First-principles data

According to DFT-r2SCAN, Ag₆F₁₂Pb in R3̄ has a Pb–F nearest-neighbor distance of 2.09 Å and an Ag–F nearest-neighbor distance of 2.20 Å.
At the DFT-r2SCAN level, AgCo₅Y₁₂ in Immm shows a shortest Co–Co distance of 2.16 Å, an Y–Co nearest-neighbor distance of 2.77 Å and an Y–Ag nearest-neighbor distance of 3.34 Å.
According to DFT-r2SCAN, KO₂Pu in R3̄m has a Pu–O nearest-neighbor distance of 2.39 Å and a K–O nearest-neighbor distance of 2.83 Å.
According to DFT-r2SCAN, Na8P8O24·6H2O in P-1 has a H–O nearest-neighbor distance of 0.96 Å, a P–O nearest-neighbor distance of 1.48 Å and a Na–O nearest-neighbor distance of 2.30 Å.
At the DFT-r2SCAN level, CoIrSiTi in F4̄3m shows a Co–Si nearest-neighbor distance of 2.57 Å, a Ti–Co nearest-neighbor distance of 2.57 Å and a Ti–Ir nearest-neighbor distance of 2.57 Å.
According to DFT-r2SCAN, O₄SrTlV in P2₁2₁2₁ has a V–O nearest-neighbor distance of 1.70 Å, a Tl–O nearest-neighbor distance of 2.55 Å and a Sr–O nearest-neighbor distance of 2.57 Å.
At the DFT-r2SCAN level, CeS₃Y₂ in Immm shows an Y–S nearest-neighbor distance of 2.76 Å and a Ce–S nearest-neighbor distance of 2.81 Å.
At the r2SCAN+rVV10 level, K₄P₂PtS₈ in P1̄ shows a P–S nearest-neighbor distance of 2.01 Å, a Pt–S nearest-neighbor distance of 2.34 Å and a K–S nearest-neighbor distance of 3.08 Å.